Calculations on a t-ZrO2 (101) slab in vacuum (P42/nmc, 5 cation layers) (H2O adsorbed on both surfaces at 6 per 45 Å² each, indexed to lattice parameters 3.6, 3.6 and 5.2 Å) with PBEsol on r2SCAN+rVV10 geometries (remark: not checked against measurements) yield a relative energy ΔE taking the bulk m-phase (P21/c) and isolated H2O at 0 K as zero of -178.2 meV per cation and an E(parent bulk) − E(monoclinic P21/c bulk) of 78.7 meV per cation.

Calculations on a free-standing HfO2 slab (parent phase: monoclinic P21/c, orientation: (-111), cation layers: 5) (44 Å² surface cell, 3 H2O added to each of the top and bottom faces) with r2SCAN on r2SCAN+rVV10 geometries (remark: not checked against measurements) yield a relative energy ΔE taking the bulk m-phase (P21/c) and isolated H2O at 0 K as zero of -38.6 meV per cation.

With r2SCAN on r2SCAN+rVV10 geometries, we obtain for a free-standing Hf0.5Zr0.5O2 slab (parent phase: monoclinic P21/c, orientation: (-111), cation layers: 2) (hafnium and zirconium occupying alternate planes, 4 H2O added to each face of the 44 Å² cell) (remark: not checked against measurements) a relative energy ΔE taking the bulk m-phase (P21/c) and isolated H2O at 0 K as zero of -286.9 meV per cation.